First-principles data

Compound	Case	Functional	Remark	Result
initially clean, unterminated 4H-SiC(112̄0) after adsorbing 3.7 nm⁻² of I	reaction 1/2 I2(g) → I(surface), 1.07 nm² cell	rev-vdW-DF2//r²SCAN+rVV10	r2SCAN+rVV10 missed its lab check on metals	mean reaction energy between zero coverage and this coverage -1.49 eV; mean ΔE_rxn from 1.9 nm⁻² up to this coverage -1.49 eV
GaN (101̄0) slab with every top Ga bonded to one NH₂ and every top N to one H, plus 1.0 adsorbed HCl per nm²	reaction HCl(g) → HCl(surface, split or whole), 0.99 nm² cell	HSE06//r²SCAN+rVV10	not checked against measurements	mean reaction energy between zero coverage and this coverage -1.36 eV